We ran r2SCAN+rVV10 on cubic TaN (100) on a hexagonal Ho (0001) substrate and found that its work of separation (WoS) is 3.08 J/m², its shortest interfacial contact distance is 2.25 angstrom and its work function of the film minus that of the substrate is -0.389 eV.
When cubic LiI (100) on a proustite Ag₃AsS₃ (112̄0) substrate is calculated with r2SCAN+rVV10, the work of separation (WoS) is 0.347 J/m², the shortest interfacial contact distance is 2.48 angstrom and the interface dipole potential is -0.283 eV.
We ran r2SCAN+rVV10 on α-Al (111) on a cubic RuAl (111) substrate and found that its work of separation (WoS) is 5.21 J/m², its shortest interfacial contact distance is 2.39 angstrom and its work function of the film minus that of the substrate is -0.407 eV.
When tetragonal WO₃ (001) on a cubic K₂O (111) substrate is calculated with r2SCAN+rVV10, the work of separation (WoS) is 0.716 J/m², the shortest interfacial contact distance is 2.56 angstrom and the interface dipole potential is 3.86 eV.